α-molybdenum digermanide, (001) slab by RPBE → work function φ 4.47 eV
TiFePt₂ [I4/mmm, no. 139], (112) slab by r2SCAN → work function φ 4.60 eV